compound & space group & case & functional & remark & formation energy [eV] \\
\hline
trigonal NbTa₄TiC₆ & P3m1, No. 156 & neutral tantalum-on-niobium antisite defect, 48-atom cell, from the pure elements & PET-MAD-S 1.6 (machine-learned potential) & - & -0.13 \\
PdAu2Sn2 & C2/c & neutral Pd interstitial, 30-atom cell, from the pure elements & BEEF-vdW & doubtful: it includes the strain energy of another functional's geometry & 0.99 \\
hexagonal Zn₃Co₂Sr & P6/mmm, No. 191 & neutral missing strontium atom, 36-atom cell, from the pure elements & r2SCAN+rVV10 & - & 1.29 \\
orthorhombic In₂Ni₄LaCa & Pmm2, No. 25 & neutral missing calcium atom, 32-atom cell, from the pure elements & HSE06 & doubtful: it includes the strain energy of another functional's geometry & 2.73 \\
trigonal V₂Nb₃TaC₃ & P3m1, No. 156 & neutral missing niobium atom (site 2 of 3), 36-atom cell, from the pure elements & HSE06 & doubtful: it includes the strain energy of another functional's geometry & 5.08 \\
hexagonal AlCdLa₃S₇ & P6₃, No. 173 & neutral native aluminum interstitial, 24-atom cell, from the pure elements & HSE06 & doubtful: it includes the strain energy of another functional's geometry & 2.71 \\
tetragonal BiIn₃Te₄ & I4/mmm, No. 139 & neutral bismuth-on-indium antisite defect (site 2 of 2), 32-atom cell, from the pure elements & LDA & doubtful: it includes the strain energy of another functional's geometry & 0.25 \\
TiMo6Co & C2/m & neutral Ti-on-Mo antisite (next to 3 Co, 10 Mo and 1 Ti), 24-atom cell, from the pure elements & r2SCAN & - & -0.76 \\
trigonal Bi₂ScBa₃O₉ & P3̄m1, No. 164 & neutral scandium-on-barium antisite defect (site 2 of 2), 30-atom cell, from the pure elements & MS-PBEl & doubtful: it includes the strain energy of another functional's geometry & 0.81 \\
trigonal Sn₈Ge₇Si & P3m1, No. 156 & neutral silicon-on-germanium antisite defect (site 6 of 7), 48-atom cell, from the pure elements & SevenNet-0 (machine-learned potential) & - & 0.13 \\
monoclinic InPdPt & C2/m, No. 12 & neutral missing platinum atom (next to 4 In, 6 Pd and 2 Pt), 36-atom cell, from the pure elements & r2SCAN & - & 0.87 \\
tetragonal CoIr₃La₂Si₄ & P4̄m2, No. 115 & neutral silicon-on-iridium antisite defect (site 1 of 3), 30-atom cell, from the pure elements & r2SCAN & - & 2.04 \\
HgZn3Te4 & Pm & neutral Zn vacancy (site 2 of 3), 32-atom cell, from the pure elements & PBEsol & - & 2.01 \\
orthorhombic In₂ScN₃ & Immm, No. 71 & neutral missing scandium atom, 30-atom cell, from the pure elements & MS-B86bl & doubtful: it includes the strain energy of another functional's geometry & 8.55 \\
Zn3Al & I4/mmm & neutral Al vacancy, 32-atom cell, Zn-rich & BEEF-vdW & doubtful: it includes the strain energy of another functional's geometry & 0.31 \\
trigonal MoTa₂Se₄Te₂ & P3m1, No. 156 & neutral missing selenium atom (site 1 of 4), 36-atom cell, from the pure elements & rev-vdW-DF2 & doubtful: it includes the strain energy of another functional's geometry & 2.61 \\
triclinic AgAu₂Pd₄ & P1, No. 1 & neutral missing silver atom (next to 2 Ag, 2 Au and 8 Pd), 28-atom cell, from the pure elements & PBEsol & - & 1.58 \\
trigonal MoTa₂Ti₆ & P3̄, No. 147 & neutral missing tantalum atom, 27-atom cell, from the pure elements & HSE06 & doubtful: it includes the strain energy of another functional's geometry & 1.89 \\
monoclinic Ga₅ZnAg₆ & C2/m, No. 12 & neutral gallium-on-silver antisite defect (site 2 of 2), 36-atom cell, from the pure elements & PET-OMAD-S (machine-learned potential) & doubtful: it relaxed to a cell whose proportions differ from the given one's by over 8% & 0.27 \\
M-carbon (C) & C2/m, No. 12 & neutral lithium interstitial, 32-atom cell, from the pure elements & AM05 & doubtful: it includes the strain energy of another functional's geometry & 4.78 \\
trigonal MoTiSi₂C₄ & P3m1, No. 156 & neutral missing silicon atom (site 2 of 2), 32-atom cell, from the pure elements & r2SCAN+D3(BJ)-ATM & - & 4.13 \\
tetragonal Ga₃InAg₄La₂ & P4̄m2, No. 115 & neutral missing gallium atom (4-fold site), 30-atom cell, from the pure elements & HSE06 & doubtful: it includes the strain energy of another functional's geometry & 1.51 \\
rhombohedral Al₄Ag₃ & R3, No. 146 & neutral aluminum-on-silver antisite defect, 28-atom cell, Al-rich & r2SCAN & - & 0.11 \\
orthorhombic Cu₃Pd₁₃ & Amm2, No. 38 & neutral missing copper atom (next to 1 Cu and 11 Pd), 32-atom cell, Pd-rich & PBEsol & - & 1.45 \\
triclinic MoNb₂Se₆ & P1̄, No. 2 & neutral native niobium interstitial, 36-atom cell, from the pure elements & rVV10 & - & 0.46 \\
Ti2IrAl3 & P63/mmc & neutral Ti vacancy, 36-atom cell, from the pure elements & MACE-MPA-0 (machine-learned potential) & - & 2.37 \\
tetragonal CuTlSe & P4/nmm, No. 129 & neutral missing thallium atom, 24-atom cell, from the pure elements & r2SCAN+rVV10 & - & 0.55 \\
monoclinic Mo₂W₃Ta₂ & C2/m, No. 12 & neutral molybdenum-on-tungsten antisite defect (8-fold site), 28-atom cell, from the pure elements & HSE06 & doubtful: it includes the strain energy of another functional's geometry & -0.07 \\
rhombohedral InZn₃ScO₆ & R3m, No. 160 & neutral missing zinc atom (site 3 of 3), 33-atom cell, from the pure elements & r2SCAN & doubtful: the cell, or its vacuum, may be too small for this result & 5.51 \\
In4GaP5 & I-4 & neutral P-on-In antisite, 30-atom cell, from the pure elements & r2SCAN+rVV10 & doubtful: it includes the strain energy of another functional's geometry & 2.84 \\
Cr2Ni9Sn & P4/mmm & neutral Sn vacancy, 48-atom cell, from the pure elements & PBEsol & - & 2.47 \\
triclinic TiZr₃N₄ & P1̄, No. 2 & neutral zirconium-on-titanium antisite defect, 32-atom cell, from the pure elements & HSE06 & doubtful: it includes the strain energy of another functional's geometry & -0.39 \\